Computed values

ordered Zr0.75Hf0.25O2 in Amm2 / SevenNet-l3i5 (machine-learned potential) / V/N 11.6 Å³/atom
Mn2YSb2 in P-3m1 / GGA-PBEsol / V/N 22.8 Å³/atom
lead hafnate (PbHfO3) in I4/m / SevenNet-0 (machine-learned potential) / relative energy E_rel (reference: Pm-3m structure) 13.57 meV/atom
ordered Mg0.5Hg0.25Zn0.25O in P4mm, +1.2% shear strain between [110] and [001] / GGA-PBE / strain energy 0.202 meV/atom / shearing stress 0.459 GPa
ordered Mg0.5Zn0.5SnO3 in R3, -1% biaxial strain in the (0001) plane / GGA-PBEsol / strain energy 2.762 meV/atom / average in-plane normal stress (+ tensile, − compressive) -3.593 GPa
InGaN2 in P3m1, +2% biaxial strain in the (0001) plane / GGA-PBE / out-of-plane strain ε_⊥ for the (0001) orientation -1.119 %
delta-SnAu in P6_3/mmc / PBE+D3(BJ) / bulk modulus B 84 GPa
NbSi4C5 in P3m1 / GGA-PBE (remark: doubtful: it includes the strain energy of another functional's geometry) / ΔE_f -0.07 eV/atom